First-principles data

hydroxylated monoclinic HfO2(-111), with 2.3 terminal OH and 2.3 bridging OH per nm², reaction Ru(dmbd)(CO)3 → Ru(dmbd)(CO)2* + CO (Ru(dmbd)(CO)3 = tricarbonyl(2,3-dimethylbutadiene)ruthenium), 1.31 nm² cell; optB88-vdW//r2SCAN+rVV10 (remark: not checked against measurements); E(adsorbed products) − E(separated reactants) -0.44 eV; reaction energy to the fully separated products, referenced to the separated reactants 0.20 eV; gaseous product desorption energy 0.64 eV